Computed values

| crystal | space group | system | method | remark | result |
|---|---|---|---|---|---|
| pristine molybdenum (110) substrate | - | C atom (in C12H11Mo; bonded to H, 2 C and Mo, and to Mo of the surface; C-C 1.43 to 1.45 Å, C-Mo 2.22 Å, C-surface Mo 2.35 Å) of reacted Mo(C6H6)2 (split into C12H11Mo (on Mo) and H (on Mo)), coverage = 0.89/nm2 | PBEsol ΔSCF on r²SCAN+rVV10 geometries | its lab check passed, but had no case like this; other products may be lower | binding energy of the C 1s photoemission line (zero at the Fermi level, calibrated using one measured line) 284.79 eV |
| Σ11 (113)[1-10] symmetric tilt grain boundary in CsCl-type RuAl | - | - | r²SCAN | not checked against measurements | GB energy 1.764 J/m^2; ΔV/A 0.31 Å |
| the reaction CH3CH(CH3)NCHC* → CH3C(CH3)NCHC* + H* on Si-terminated NiSi2(111) | - | - | harmonic transition-state theory on rev-vdW-DF2 | this method missed its lab check on barriers | base-10 logarithm of the forward reaction rate constant in s⁻¹ at 200 °C 0.4; base-10 logarithm of the forward reaction rate constant in s⁻¹ at 300 °C 2.5; base-10 logarithm of the forward reaction rate constant in s⁻¹ at 400 °C 4.1; log10 of the site-normalized backward rate constant in s⁻¹ at unit coverages, 300 °C 8.4 |
| a-In-Zn-O (cation ratio In:Zn = 1:2) | - | Zn atom (bonded to 4 O; 3.53 Å from the defect) at an O vacancy (charge 0; the missing O was bonded to 2 In and 2 Zn; nearest metals In at 2.0 Å, Zn at 2.0 Å, Zn at 2.1 Å, In at 2.4 Å and Zn at 3.4 Å) | r²SCAN | not checked against measurements; a learned potential made the glass; it may ionize in a larger cell; with the core hole its sign may differ | initial-state ΔBE(Zn 1s) vs. the Zn mean in the defect-free film 0.01 eV; change in the atom's initial-state Zn 1s binding energy on introducing the defect -0.04 eV |
| +2 charged peroxide defect (self-trapped holes) in amorphous indium gallium zinc oxide (In:Ga:Zn = 10:1:1) | - | mean value for sites at the upper edge of the valence band | HSE06 (relaxed in HSE06) | a learned potential made the glass; not checked against measurements, and a related check on crystals missed | effective two-electron correlation energy (U_eff) -0.76 eV |
| CoSi | P213 | free-standing 0.22 nm thick (100) film, 4 atomic layers, both faces Co/Si-terminated and cut 0.87 Å above the next Co/Si layer, 300 K, current along the more conductive in-plane <100> axis | r²SCAN | not checked against measurements; the relaxation wasn't fully converged; magnetic here, unlike the bulk, perhaps spuriously; functionals differ widely on its moments | ballistic electrical conductance per unit width with a rigid -0.2 eV shift of the Fermi level 3.02 G₀/nm; ballistic electrical conductance per unit width with a rigid -0.1 eV shift of the Fermi level 3.55 G₀/nm; ballistic electrical conductance per unit width with a rigid +0.1 eV shift of the Fermi level 4.30 G₀/nm; ballistic electrical conductance per unit width with a rigid +0.2 eV shift of the Fermi level 4.37 G₀/nm |
| gas-phase reaction Al(N(CH3)2)(CH3)2 → Al(N(CH3)2)(CH3) + CH3 | - | - | r²SCAN+rVV10//PBE0-D3(BJ) | not checked against measurements | 298 K enthalpy of reaction 322.7 kJ/mol |
| an O vacancy holding two H in amorphous In-Ga-Zn oxide (In:Ga:Zn = 4:2:3) | - | mean over sites | HSE06 + transition-state theory with r²SCAN prefactors | a learned potential made the glass; not checked against measurements; in r2SCAN it would probably ionise first at some sites; a larger cell would probably lower r2SCAN's barrier at some sites | log10 of the rate per second for two H on metal sites converting to one H on metal and a hydroxyl, lowest-barrier path, charge 0, at 100 °C 1.0; log10 of the rate per second for two H on metal sites converting to one H on metal and a hydroxyl, lowest-barrier path, charge 0, at 250 °C 4.4; log10 of the rate per second for two H on metal sites converting to one H on metal and a hydroxyl, lowest-barrier path, charge 0, at 400 °C 6.4 |
| Si | #227 | Sn_Si at the ESF on the (111) plane, q = 0 | HSE06 on r²SCAN geometries (VASP) | not checked against measurements | E_seg at the site nearest the fault plane, negative for binding -0.010 eV; ΔE_seg (most favorable site near the fault, negative = segregation favored) -0.049 eV |
| the gas-phase reaction RuI3 + NH3 → RuI2(NH2) + HI | - | - | r²SCAN-D4//PBE0-D3(BJ) | not checked against measurements; the saddle lies below the separated products; the products need a change of spin; the barrier from the reactants' complex may be much higher | single-step enthalpy barrier at 298 K from separated reactants 79.7 kJ/mol |
| In-Ga-Zn oxide (amorphous, 1:4:1 metal atomic ratio) | - | Zn atom (bonded to 5 O at 1.92 to 2.17 Å), pristine, quenched model 2 | r²SCAN | such values missed their lab check; a learned potential made the glass | C_Q (e²qQ/h) of ⁶⁷Zn 19.0 MHz; quadrupolar asymmetry 0.69 |
| In-Ga-Zn oxide (amorphous, 1:3:2 metal atomic ratio) | - | Zn atom (neighbours O at 1.94, 1.98 and 2.11 Å; H at 1.63 Å; nearest metal Ga at 3.00 Å; 1.63 Å from the defect) at an O vacancy holding one H (charge -1; as H on metal; the missing O was bonded to 1 In, 1 Ga and 2 Zn; nearest metals Ga at 1.5 Å, Zn at 1.9 Å, Zn at 2.6 Å, In at 2.7 Å and Ga at 3.6 Å) | LAK ΔSCF on r²SCAN geometries | not checked against measurements; a learned potential made the glass; it may ionize in a larger cell; metals trap two of the electrons, and in HSE06 such forms are almost never as stable as charge +1; without the cell's charged background, about 0.2 eV higher per unit of positive charge | Zn 2p chemical shift in binding energy, referenced to the average of all Zn sites in the defect-free film 0.07 eV |